Calculated properties

Crystal & System & Functional & Remark & Result \\
\hline
bare (010)-oriented β-Ga2O3 surface & F atom (in F4Mo; bonded to Mo; F-Mo 1.83 Å) of reacted MoF6 (split into F4Mo (on Ga and O) and 2 × F (on Ga)), 0.73 nm⁻² coverage & HSE06 ΔSCF on r²SCAN+rVV10 geometries & not checked against measurements; the surface is metastable, as it has a lower form; other products may be lower; less sure, as electrons probably drifted into a level that the hole pulls down & core-level F 1s binding-energy shift (relative to F bonded to Mo in gaseous MoF6) -2.13 eV \\
bare (0001)-oriented β-Si3N4 surface & F atom (bonded to C; F-C 1.31 Å) of intact adsorbed octafluorocyclobutane, 0.67 nm⁻² coverage & PBEsol ΔSCF on r²SCAN+rVV10 geometries & not checked against measurements; the surface is metastable, as it has a lower form; at best metastable, as a reacted form is lower & core-level F 1s binding-energy shift (relative to F bonded to C in gaseous C4F8) -0.06 eV \\
hydroxylated monoclinic HfO2(001), with 7.6 bridging OH per nm² & F atom (bonded to Hf of the surface) of reacted ClF3 (split into ClF2 (on Hf and O) and F (on Hf)), coverage 0.95 per nm² & HSE06 ΔSCF on r²SCAN+rVV10 geometries & not checked against measurements; other products may be lower & core-level F 1s binding-energy shift (relative to F bonded to Cl in gaseous ClF3, a mean over 3 such atoms) -4.52 eV \\
Cl/Si0.5Ge0.5(100)-(2×1) with two Cl per dimer, one on each atom & F atom (bonded to Si of the surface; one of 3 alike) of reacted ClF3 (split into Cl (on Si) and 3 × F (on Si)), 0.82 nm⁻² coverage & r²SCAN ΔSCF on r²SCAN+rVV10 geometries & not checked against measurements; one random arrangement of the alloy; other products may be lower & core-level F 1s binding-energy shift (relative to F bonded to Cl in gaseous ClF3, a mean over 3 such atoms) -1.26 eV; initial-state part of the F 1s shift (relative to F bonded to Cl in gaseous ClF3, a mean over 3 such atoms) -0.11 eV; final-state (screening) part of the F 1s shift (relative to F bonded to Cl in gaseous ClF3, a mean over 3 such atoms) -1.15 eV \\
fluorinated wurtzite ZnO(10-10) (F coverage 11.9 nm⁻²) & F atom (bonded to Zn of the surface) of reacted ClF3 (split into ClF2 (on O and Zn) and F (on Zn)), 0.75 nm⁻² coverage & PBEsol ΔSCF on r²SCAN+rVV10 geometries & not checked against measurements; the surface is metastable, as it has a lower form; other products may be lower & core-level F 1s binding-energy shift (relative to F bonded to Cl in gaseous ClF3, a mean over 3 such atoms) -3.02 eV \\
clean anatase-TiO2(101) slab & F atom (bonded to Si, and to Ti of the surface; one of 2 alike) of intact adsorbed SiF4, 0.86 nm⁻² coverage & r²SCAN ΔSCF on r²SCAN+rVV10 geometries & not checked against measurements; at best metastable, as a reacted form is lower & core-level F 1s binding-energy shift (relative to F bonded to Si in gaseous SiF4) -3.23 eV; initial-state part of the F 1s shift (relative to F bonded to Si in gaseous SiF4) -0.87 eV; final-state (screening) part of the F 1s shift (relative to F bonded to Si in gaseous SiF4) -2.36 eV \\
clean Cu(111) surface & F atom (bonded to 3 Cu of the surface; one of 3 alike) of reacted BrF3 (split into Br (on Cu) and 3 × F (on Cu)), 1.14 nm⁻² coverage & RPBE ΔSCF on r²SCAN+rVV10 geometries & not checked against measurements; other products may be lower & core-level F 1s binding-energy shift (relative to F bonded to Br in gaseous BrF3, a mean over 3 such atoms, after adding the adsorbate-free surface's work function) -4.75 eV \\
bare Ir(111) & F atom (in F5W; bonded to W, and to Ir of the surface; one of 2 alike) of the adsorbed product of the step WF6 → WF5* + F*, coverage 0.98 per nm² & RPBE ΔSCF on r²SCAN+rVV10 geometries & not checked against measurements; the product may have lower forms & core-level F 1s binding-energy shift (relative to F bonded to W in gaseous WF6, after adding the adsorbate-free surface's work function) -3.89 eV \\